Computed values

crystal  symmetry  case  functional  remark  formation energy per atom [eV per atom]  experiment
L12 Pt3Pb  Pm-3m  -  PBEsol  -  -0.08  -
Zr3Ta3AlIr  R3  1/1 superlattice  WC  doubtful: it includes the strain energy of another functional's geometry  -0.30  -
Mo3W3Ge2  R-3  2/2 superlattice  r²SCAN-L  doubtful: it includes the strain energy of another functional's geometry  0.05  -
Mn10FeCo  Cmmm  1/1 superlattice  PBEsol  doubtful  -0.03  -
Zr2V3W  R-3m  -  r2SCAN  -  -0.01  -
Re2AlGaSi2  P4mm  1/1 superlattice  r2SCAN  -  -0.44  -
VMoC2  P3m1  2/2 superlattice  PBEsol  -  -0.16  -
BaCaZn2Bi2H2  Pm  2 + 2 superlattice  PET-OMAD-S+D3(BJ) (machine-learned potential)  -  -0.54  -
LaLuO3  P2/m  1/1 superlattice  TPSS  doubtful: it includes the strain energy of another functional's geometry  -3.48  -
GdZr2Pd2  I4/mmm  -  PBEsol  -  -0.44  -
Ca4Cu3Ag3Ga2  R-3m  2/2 superlattice  PET-OMat-S (machine-learned potential)  -  -0.28  -
TiSnS4  P2221  2 + 2 superlattice  PBEsol  -  -0.67  -
MgLa2CoCd  P4/mmm  -  PET-OMat-S (machine-learned potential)  -  -0.17  -
RhSn2  Cmce  -  optPBE-vdW  doubtful: it includes the strain energy of another functional's geometry  -0.35  -
Cr6CoRh  P-4m2  2/2 superlattice  PBEsol  -  0.05  -
CVMo  P3m1  1/1 superlattice  r2SCAN  -  -0.39  -
MoCo2Al3  P4/mmm  -  LDA  doubtful: it includes the strain energy of another functional's geometry  -0.47  -
CuAgAl2O4  R-3m  2 + 2 superlattice  SCAN+rVV10  doubtful: it includes the strain energy of another functional's geometry  -2.35  -
YScN2  P4/mmm  3/3 superlattice  PET-OMat-S (machine-learned potential)  -  -1.82  -
MgZnPd6Cu4  P-3m1  1/1 superlattice  SevenNet-l3i5 (machine-learned potential)  -  -0.35  -
Ir4In3Pb3  P2/m  1/1 superlattice  PBEsol  -  0.12  -
ErVS4  I41/amd  -  r2SCAN  -  -1.35  -
Sc2NiPd  P4/mmm  1/1 superlattice  OFR2  doubtful: it includes the strain energy of another functional's geometry  -0.68  -
VCuIn  P4/nmm  -  PBEsol  -  0.02  -
Pd4Si  Cmmm  -  LAK  doubtful: it includes the strain energy of another functional's geometry  -0.40  -
HfSc2Cu  P4/mmm  -  BEEF-vdW  -  -0.11  -
NaPoSeS  I-4m2  1 + 1 superlattice  MS2  doubtful: it includes the strain energy of another functional's geometry  -0.54  -
LiNbO3-type ZnTiO3  R3c  -  MACE-MPA-0+D3(BJ) (machine-learned potential)  -  -2.55  ZnTiO3 (R-3): formation enthalpy = -309.1 kcal/mol (298 K)
CoFeAl4  P4/mmm  -  HSE06  doubtful  -0.25  -
PdCd4Au2  P-4m2  -  r2SCAN  -  -0.18  -
Ni6SnSb  R-3m  2/2 superlattice  PET-OMat-S (machine-learned potential)  -  -0.17  -
MoAs2  P63/mmc  -  PBEsol  -  -0.16  -